First-principles data

| Compound | Symmetry | Case | Method | Result | experimental value |
|---|---|---|---|---|---|
| tetradymite-type Sb2Te2Se | R-3m | - | r2SCAN+rVV10 | net spin moment 0.00 μB per atom | - |
| Ga₂O₃ | I2₁2₁2₁, orthorhombic | - | r2SCAN+U | mass per unit volume 5.97 g/cm^3 | Ga2O3 (α, R-3c): density = 6.46 g/cm³ |
| MgNi₅As₄ | Amm2, orthorhombic | - | r2SCAN+rVV10 | mass per unit volume 7.18 g/cm^3; E_compound − E_competing phases 104 meV per atom; energy of cohesion 4.15 eV/atom; D(E_F) 0.47 per eV per atom | - |
| Th₂Mn₃Al | R3̄m, rhombohedral | (112̄3) surface plane | r2SCAN | work function 3.41 eV | - |
| Hf₂Mn₃Al | R3̄m, rhombohedral | - | r2SCAN | average volume per atom 16.3 A^3/atom | - |
| ZrAs₂Se₅ | C2, monoclinic | - | r2SCAN+rVV10 | average volume per atom 25.9 A^3/atom | - |
| BiGeTe₃ | P3̄1c, trigonal | (0001) surface plane | r2SCAN+rVV10 | γ_surf 0.14 J m⁻² | - |
| LiCu3Al4Te8 | P-4 | - | HSE06 | theoretical band gap 2.35 eV | - |
| Na2RuTaO6 | P21/c | (210) surface | r2SCAN | γ_surf 1.23 J m⁻² | - |
| AgBiTeSe | Pnma, orthorhombic | - | r2SCAN+rVV10 | average volume per atom 30.2 A^3/atom | - |
| Mo₂C | Pnnm, orthorhombic | - | r2SCAN | E_f -0.13 eV/atom | Mo2C (hexagonal, P63/mmc): formation enthalpy = -11 kcal/mol |
| Ti₄O₅ | I4/m, tetragonal | double counting: following, kelvin: 600 | r2SCAN+DMFT at 600 K | magnetic-ion share of the DMFT DOS at the gap edge where that share is smaller (0 if gapless or if a wide band sets the gap) 0.00 % | - |
| MoCr₂Al₈ | C2/m, monoclinic | ISPIN = 1 | r2SCAN | mass per unit volume 4.44 g/cm^3; energy of cohesion 3.94 eV/atom; D(E_F) 0.059 per eV per atom | - |
| TiNi | P2/m, monoclinic | ISPIN = 1 | r2SCAN | E_f -0.36 eV/atom | TiNi (CsCl type, Pm-3m): formation enthalpy = -15.9 kcal/mol (298 K) |
| SnNb2O7 | Pnna | - | r2SCAN+rVV10 | E_f -2.60 eV/atom | - |
| RhVS₃ | P2₁/m, monoclinic | - | r2SCAN+rVV10 | average volume per atom 16.9 A^3/atom | - |